First-principles data

Q: What does MACE-MPA-0 (machine-learned potential) give for Y$_{2}$NBi in P4/nmm, no. 129?
A: The c$_{44}$ is 22.05 GPa and the isotropic Poisson ratio (VRH) is 0.316.

Q: What does DFT (PBEsol) give for RbNbAsO$_{5}$Cl in P4/nmm, no. 129?
A: The computed direct gap E$_{g}$,dir is 3.336 eV.

Task: estimate the MACE-MPA-0 (machine-learned potential) result for a neutral missing niobium atom (VNb) (10-fold site) in Nb$_{4}$Sn$_{3}$ in I4/mmm, no. 139 (Nb-rich case, periodic cell with 35 atoms).
Answer: E$_{form}$ 1.97 eV

Q: What does DFT (r2SCAN) give for Ti$_{2}$MoGe$_{2}$(101) surface in P4/mbm, no. 127 (film 12.3 angstroms in thickness)?
A: The density of electronic states g(E) within roughly 0.2 eV on either side of the Fermi level is 0.588 states/eV per atom.

Q: What does r²SCAN+D3(BJ) give for a sheet of VSn2PtS8 in Cm (2 layers)?
A: The average nearest-neighbour interatomic distance is 2.431 Å, the thickness between the outermost atoms is 8.956 Å and the mean interlayer distance is 5.791 Å.

Q: What does r²SCAN+rVV10 give for cesium sodium iron chloride double perovskite(110) surface in Fm-3m, no. 225 (film 10.9 angstroms in thickness)?
A: The magnetic moment is 0.50 μ_B/atom.

Q: What does DFT (r2SCAN) give for a mercury dopant on a gallium site (HgGa) (3-fold site) in Ba$_{5}$Ga$_{5}$Sn in P-6m2, no. 187 (substituted fraction x = 1/20)?
A: The lattice parameter a is 6.033 Å, the unit-cell parameter c is 10.96 Å, the average distance from the dopant site to its 3 nearest neighbors is 2.805 Å and the change in cell volume per atom is 0.760 %.

Task: estimate the HISS result for a freestanding sheet of CoC$_{4}$N$_{2}$H$_{8}$O$_{4}$ in C2/m, no. 12 (2-layer-thick film).
Answer: computed energy gap 4.74 eV

Q: What does DFT (PBEsol) give for a neutral missing molybdenum atom (VMo) in a sheet of hafnium molybdate (HfMo$_{2}$O$_{8}$) (33-atom simulation cell) (remark: doubtful)?
A: The VBM depth below vacuum is 7.81 eV.

Q: What does SCAN give for a sheet of PtS2 in R-3m (1 layer) (remark: doubtful)?
A: The direction-averaged hole mass m$_{h}$ (harmonic mean) is 0.782 m_0.

Q: What does DFT (r2SCAN) give for Mg$_{3}$YPd$_{4}$ in P4/mmm, no. 123?
A: The density of electronic states g(E) within roughly 0.4 eV on either side of the Fermi level is 0.377 states/eV per atom.

Q: What does PET-OMat-S (machine-learned potential) give for Ta3Mo in Pmma?
A: The ΔE$_{f}$ is -0.09 eV/atom.

Q: What does r²SCAN+SOC give for Mg$_{2}$Sc$_{6}$CO in Fm-3m, no. 225?
A: The density of electronic states g(E) within roughly 0.4 eV on either side of the Fermi level is 0.787 states/eV per atom.

Q: What does DFT (PBEsol) give for Pu$_{2}$Rh$_{2}$In(100) surface in P4/mbm, no. 127 (film 3.7 angstroms in thickness)?
A: The density of electronic states g(E) within roughly 0.2 eV on either side of the Fermi level is 3.755 states/eV per atom, the DOS spin polarization near E$_{F}$ is 84.49 % and the maximum site-projected spin moment is 4.787 Bohr magnetons.

Task: estimate the DFT (r2SCAN) result for BaCaBiBr(10-11) surface in R-3m, no. 166 (film 4.5 angstroms in thickness).
Answer: VBM depth below vacuum 4.41 eV

Task: estimate the DFT (LDA) result for NiCu in P63/mmc.
Answer: density of electronic states g(E) within roughly 0.2 eV on either side of the Fermi level 0.890 states/eV per atom and average Fermi velocity 3.210 10⁵ m/s

Q: What does DFT (LDA) give for a cobalt dopant on a vanadium site ($\mathrm{Co_{V}}$) (12-fold site) in V$_{3}$B$_{2}$ in P4/mbm, no. 127 (substituted fraction x = 1/18) (remark: doubtful: it includes the strain energy of another functional's geometry)?
A: The energy of substitution is 0.51 eV.

As measured, undoped Ga2Se3 (β, Cc) has a band gap of 1.98 eV (300 K, electrical).
Q: What does hybrid DFT (HSE06) give for a rhodium dopant on a gallium site (RhGa) (site 1 of 2) in monoclinic gallium(III) selenide (25% Rh doping)?
A: The computed largest E$_{g}$ near the Fermi energy is 0.514 eV and the computed ε(lowest unoccupied) − ε(highest occupied) is 0.000 eV.

Q: What does HSEsol give for Ru$_{2}$Co$_{3}$Ni(11-20) surface in P3m1, no. 156 (film 6.5 angstroms in thickness) (remark: doubtful: it includes the strain energy of another functional's geometry)?
A: The γ$_{surf}$ is 2.50 J m-2.

Q: What does DFT (PBEsol) give for a (010) slab of manganese orthogermanate (Mn$_{2}$GeO$_{4}$) (thickness ≈ 14 Å, Zn substituted for the outermost Mn)?
A: The magnetic moment is 0.95 μ_B/atom.

Task: estimate the DFT (r2SCAN) result for a neutral missing tin atom (VSn) (site 2 of 2) in MgSn$_{2}$O$_{5}$ in Cmc2$_{1}$, no. 36 (32-atom simulation cell).
Answer: computed largest E$_{g}$ near the Fermi energy 1.142 eV and computed ε(lowest unoccupied) − ε(highest occupied) 1.142 eV

Task: estimate the vdW-DF-cx result for a germanium dopant on a phosphorus site (GeP) (site 4 of 5) in In$_{4}$Al$_{2}$NP$_{5}$ in Pm, no. 6 (substituted fraction x = 1/10) (remark: doubtful: the moment doesn't fit the electron count, so bands are partly filled on this k-mesh).
Answer: computed ε(lowest unoccupied) − ε(highest occupied) 0.000 eV

Task: estimate the vdW-DF-cx result for Mg$_{6}$InBi$_{5}$(010) surface in P-1, no. 2 (film 6.5 angstroms in thickness).
Answer: work function φ 3.83 eV

Q: What does r²SCAN+SOC give for Mg$_{5}$In in Amm2, no. 38 (remark: doubtful: it includes the strain energy of another functional's geometry)?
A: The ΔE$_{f}$ is -0.05 eV/atom.